Computed values

According to BLYP, Sc$_{3}$Rh$_{2}$Au (space group P$\bar{3}$m1, no. 164) (remark: doubtful: it includes the strain energy of another functional's geometry) has an alloy formation enthalpy from the Pm$\bar{3}$m parent compounds ScRh and ScAu of 36.78 meV per atom.